Calculated properties

HSE06 hybrid DFT gives vacant O site in amorphous In–Ga–Zn oxide (In:Ga:Zn = 1:3:6) (average of 3 O sites with 1 In, 1 Ga and 2 Zn as nearest neighbors) (remark: a learned potential made the glass; probably too shallow; leaves out levels buried in the valence band; some of its traps are shallow in r2SCAN, and may ionise in a larger cell) a filled Kohn-Sham defect level relative to the conduction band minimum (charge 0) of -1.86 eV. HSE06 hybrid DFT predicts that hydrogen-occupied oxygen vacancy (one H) in a-In-Ga-Zn-O, metal atomic ratio In:Ga:Zn = 2:3:1 (average, 4 sites, each with 2 In + 2 Ga around it) (remark: a learned potential made the glass; not checked against measurements; leaves out levels buried in the valence band; some of its traps are shallow in r2SCAN, and may ionise in a larger cell) has a filled Kohn-Sham defect level relative to the conduction band minimum (charge -1) of -0.93 eV. HSE06 hybrid DFT gives hydrogen-occupied oxygen vacancy (one H) in a-In-Ga-Zn-O, metal atomic ratio In:Ga:Zn = 3:1:1 (site-averaged value) (remark: a learned potential made the glass; not checked against measurements; leaves out levels buried in the valence band, so may be too shallow; some of its traps are shallow in r2SCAN, and may ionise in a larger cell) a filled Kohn-Sham defect level relative to the conduction band minimum (charge -1) of -0.67 eV. DD-PBE0 predicts that hydrogen-occupied oxygen vacancy (one H) in a-In-Ga-Zn-O, metal atomic ratio In:Ga:Zn = 5:1:3 (site-averaged value) (remark: a learned potential made the glass; not checked against measurements; leaves out levels buried in the valence band, so may be too shallow; some of its traps are shallow in r2SCAN, and may ionise in a larger cell) has a filled Kohn-Sham defect level relative to the conduction band minimum (charge -1) of -1.39 eV. HSE06 hybrid DFT gives an O vacancy in amorphous In-Ga-Zn oxide (In:Ga:Zn = 3:1:2) (mean over 4 sites with 1 In + 1 Ga + 2 Zn around the O site) (remark: a learned potential made the glass; probably too shallow; leaves out levels buried in the valence band; some of its traps are shallow in r2SCAN, and may ionise in a larger cell) a filled Kohn-Sham defect level relative to the conduction band minimum (charge 0) of -1.32 eV. HSE06 (relaxed in HSE06) predicts that H_i in low-density a-InGaZnO4 (ρ = 5.24 g/cm³) (site-averaged value) (remark: a learned potential made the glass; not checked against measurements; leaves out levels buried in the valence band, so may be too shallow; some of its traps are shallow in r2SCAN, and may ionise in a larger cell) has a filled Kohn-Sham defect level relative to the conduction band minimum (charge -1, as a hydroxyl beside two trapped electrons) of -1.26 eV. HSE06 hybrid DFT gives vacant O site in amorphous In–Ga–Zn oxide (In:Ga:Zn = 1:3:2) (3 Ga in the first coordination shell of the O site, averaged over 4 sites) (remark: a learned potential made the glass; probably too shallow; leaves out levels buried in the valence band) a filled Kohn-Sham defect level relative to the conduction band minimum (charge 0) of -1.96 eV. HSE06 hybrid DFT gives an O vacancy holding one H in amorphous In-Ga-Zn oxide (In:Ga:Zn = 1:4:1) (mean over sites) (remark: a learned potential made the glass; not checked against measurements; leaves out levels buried in the valence band, so may be too shallow; some of its traps are shallow in r2SCAN, and may ionise in a larger cell) a filled Kohn-Sham defect level relative to the conduction band minimum (charge -1) of -1.22 eV. HISS predicts that hydrogen interstitial (H_i) in a-In-Ga-Zn-O with In:Ga:Zn = 4:1:1 (site-averaged value) (remark: a learned potential made the glass; not checked against measurements; leaves out levels buried in the valence band, so may be too shallow; some of its traps are shallow in r2SCAN, and may ionise in a larger cell) has a filled Kohn-Sham defect level relative to the conduction band minimum (charge -1, as a hydroxyl beside two trapped electrons) of -1.12 eV. HSE06 hybrid DFT gives a V_O filled by one H in amorphous In-Zn-O, In:Zn = 1:3 (site-averaged value) (remark: a learned potential made the glass; not checked against measurements; leaves out levels buried in the valence band, so may be too shallow; some of its traps are shallow in r2SCAN, and may ionise in a larger cell) a filled Kohn-Sham defect level relative to the conduction band minimum (charge -1) of -0.56 eV. HSE06 (relaxed in HSE06) gives hydrogen interstitial (H_i) in a-In-Ga-Zn-O with In:Ga:Zn = 2:1:2 (site-averaged value) (remark: a learned potential made the glass; not checked against measurements; leaves out levels buried in the valence band, so may be too shallow; some of its traps are shallow in r2SCAN, and may ionise in a larger cell) a filled Kohn-Sham defect level relative to the conduction band minimum (charge -1, as a hydroxyl beside two trapped electrons) of -0.83 eV. HSE06 hybrid DFT predicts that hydrogen-occupied oxygen vacancy (one H) in a-In-Sn-Zn-O, metal atomic ratio In:Sn:Zn = 3:1:2 (site-averaged value) (remark: a learned potential made the glass; not checked against measurements; leaves out levels buried in the valence band, so may be too shallow; some of its traps are shallow in r2SCAN, and may ionise in a larger cell) has a filled Kohn-Sham defect level relative to the conduction band minimum (charge -1) of -0.46 eV.